Computed values

formula  case  method  remark  IIR per cell (in-plane, x + y) [km/mol]
otherwise H-covered Si(001)-2×1  band of the umbrella of GeH3 bonded to Ge (one mode per cell) at the reacting site after the step Ge2H6(g) → Ge2H5* + H* (at the two atoms of one dimer (bare Si and bare Ge)), 2.4 nm² cell  PBEsol  not checked against measurements; the product may have lower forms; rough, from few k-points  280